vacant O site in amorphous In–Ga–Zn oxide (In:Ga:Zn = 2:1:1), 171-atom cell, configuration 3; r²SCAN + transition-state theory (remark: a learned potential made the glass; not checked against measurements); activation energy of the defect's diffusivity (charge +2, 100 to 400 °C): 1.33 eV; log10 of the diffusivity's Arrhenius prefactor in cm²/s (charge +2, 100 to 400 °C): -0.1